NbRuNiAl (I4̄m2, no. 119), Co atom occupying a Ru lattice site (CoRu), 1-in-8 replacement
functional: DFT-HSE06
density of states within about 0.4 eV of the Fermi level: 0.344 states/eV per atom
spin polarisation near the Fermi level: 24.88 %
net spin moment of the cell: 3.912 μB
largest spin moment on one atom: 1.658 μB

InGa5Sb6 (P1), neutral Ga-on-Sb antisite (site 3 of 6), 24-atom cell
functional: DFT-r2SCAN
theoretical gap between filled and empty levels: 0.000 eV

Sc2ZnAl3 (P63/mmc)
functional: SG4
density of states within about 0.4 eV of the Fermi level: 0.696 states/eV per atom

Ag2SnTiS4 (Pmn21)
functional: DFT-PBEsol
elastic Debye temperature: 139.8 K

Y₃ScPt₄Ag₄ (Cm, no. 8)
functional: BEEF-vdW
remark: doubtful: it includes the strain energy of another functional's geometry
formation energy: -0.78 eV/atom

InAl₂C (C2/m, no. 12)
functional: DFT-r2SCAN
density of states within about 0.4 eV of the Fermi level: 0.121 states/eV per atom
shear modulus (Hill average): 58.59 GPa
Young's modulus (Hill average): 148.1 GPa
Poisson's ratio (Hill average): 0.264
longitudinal speed of sound in a polycrystal: 6.237 km/s
transverse speed of sound in a polycrystal: 3.534 km/s

TaH₂, (111) surface slab, thickness ~10 Å, O replacing the outermost H atoms
functional: DFT-HSE06
theoretical band gap: 0.00 eV

Fe₂Pd₆Ag, (001) surface slab, with a thickness of about 8 Å, orientation given in the ordered crystal's own axes
functional: DFT-PBEsol
lattice constant a: 3.895 Å
lattice constant b: 8.637 Å
mean distance to the nearest neighbour: 2.514 Å
height between the outermost atoms: 6.310 Å

Cs₂ThI₄Br₂ (I4/mmm, no. 139)
functional: DFT-r2SCAN
formation energy: -1.96 eV/atom

CaCu₂O₂ (I4₁/amd, no. 141), Co atom occupying a Cu lattice site (CoCu), 25% Co-doped
functional: DFT-PBEsol
remark: doubtful
theoretical widest gap near the Fermi level: 0.407 eV

Ti₃MoAlCo (Amm2, no. 38)
functional: DFT-r2SCAN
density of states within about 0.4 eV of the Fermi level: 0.682 states/eV per atom
spin polarisation near the Fermi level: 14.41 %
largest spin moment on one atom: 1.573 μB
energy of mixing from Ti3MoAl2 and Ti3MoCo2 in the Cmmm structure: 38.49 meV/atom

Ti₂TaMn₃ (110) surface (P4/mmm, no. 123), film thickness 8.4 Å
functional: WC
remark: doubtful: it includes the strain energy of another functional's geometry
surface energy: 3.14 J/m2

BaHfP2 (R-3m), neutral Ba vacancy, 28-atom cell
functional: DFT-r2SCAN
mean outward shift of the defect site's first shell of neighbours: 0.013 Å
largest shift of a host atom: 0.142 Å

Ga₂Al (001) surface (P4/mmm, no. 123), film thickness 6.1 Å
functional: PET-MAD-S 1.6 (machine-learned potential)
surface energy: 0.69 J/m2

Cd₃Se₂Te (Cc, no. 9)
functional: HISS
theoretical band gap: 1.79 eV

FeZn₂ (001) surface (Cmcm, no. 63), film thickness 12.6 Å
functional: DFT-HSE06
theoretical band gap: 0.00 eV

YPd3Au4 (I4/mmm)
functional: DFT-PBEsol
remark: without LO-TO splitting
highest zone-center phonon: 191 cm-1

SrAuZnGa2 (I-4m2), neutral Ga vacancy, 25-atom cell
functional: DFT-HSE06
density of states within about 0.4 eV of the Fermi level: 0.380 states/eV per atom

bowieite (Rh₂S₃), (010) slab, film thickness 11.9 Å
functional: DFT-r2SCAN
surface energy: 1.24 J/m2

RuPt (P4/mmm, no. 123)
functional: r²SCAN+rVV10
theoretical band gap: 0.00 eV

211 MAX phase Ti₂AlC, Sc atom occupying a Ti lattice site (ScTi), 25% Sc-doped
functional: DFT-r2SCAN
lattice constant a: 3.103 Å
lattice constant c: 14.04 Å
mean distance from the doped site to its 3 nearest neighbours: 2.256 Å
change in volume per atom: 5.650 %

Sc₄Bi₂O (100) surface (I4/mmm, no. 139), film thickness 6.4 Å
functional: DFT-HSE06
theoretical band gap: 0.00 eV

Ta4NbC5 (I4/m), (001) surface, 4.4 Å film
functional: DFT-HSE06
remark: doubtful: it includes the strain energy of another functional's geometry
surface energy: 1.86 J/m2

BaIn2As2 (P2/m), Se substituting for As (site 2 of 4), 1 in 16
functional: DFT-PBEsol
remark: doubtful
substitution energy: -0.36 eV

Hf₆Sb₂As (101̄0) surface (P6̄2m, no. 189), film thickness 19.4 Å
functional: DFT-HSE06
remark: doubtful: it includes the strain energy of another functional's geometry
surface energy: 1.36 J/m2

LaRuSi2 (P21/m)
functional: rVV10
density of states within about 0.2 eV of the Fermi level: 0.426 states/eV per atom

TaMoN (112̄0) surface (R3m, no. 160), film thickness 7.4 Å
functional: r²SCAN+SOC
density of states within about 0.2 eV of the Fermi level: 0.563 states/eV per atom

TaMn₅Al₄ (101) surface (P4/mmm, no. 123), film thickness 11.7 Å
functional: DFT-PBEsol
theoretical band gap: 0.00 eV

Sr₂Cu₂CoO₂S₂ (100) surface (I4/mmm, no. 139), film thickness 5.7 Å
functional: HSE12
remark: doubtful: it includes the strain energy of another functional's geometry
surface energy: 0.75 J/m2

ordered Ta₀.₀₆₂₅Nb₀.₉₃₇₅ (Cmmm, no. 65)
functional: DFT-HSE06
density of states within about 0.4 eV of the Fermi level: 1.210 states/eV per atom

CaAgF3 (R3c), (11-20) surface, 11.9 Å film
functional: DFT-HSE06
ionization potential: 7.13 eV

SnBiSe₃ (010) surface (P2₁/m, no. 11), film thickness 8.1 Å
functional: r²SCAN+D3(BJ)+SOC
remark: doubtful: it includes the strain energy of another functional's geometry
surface energy: 0.32 J/m2